Computed values

Formula, Space group, Method, Calculated band gap [eV]
Cd₂GeBr₆, No. 162, HSE06 hybrid DFT, 3.29
Rb₃Ge₂Br₇, No. 14, HSE06 hybrid DFT, 3.62
disodium hexahydroxoplatinate, No. 147, HSE06 hybrid DFT, 4.48
Ti₆Ni₅Ru intermetallic, No. 12, r2SCAN meta-GGA, 0.00
Ba₄Ag₃Au intermetallic, No. 6, r2SCAN meta-GGA, 0.00
rubidium cobalt fluoride Rb₂CoF₅, No. 47, r2SCAN+U, 2.43
LiYUSe4, Imma, HSE06 hybrid DFT, 2.22
manganese aluminum oxide MnAlO₃, No. 2, HSE06 hybrid DFT, 3.30
ordered Cs₁.₅K₀.₅TcO₄, No. 12, r2SCAN meta-GGA, 0.16
barium uranate(IV), No. 74, HSE06 hybrid DFT, 2.69
TiRhCu, I4mm, r2SCAN meta-GGA, 0.00
La₅Sn₃ intermetallic, No. 140, r2SCAN meta-GGA, 0.00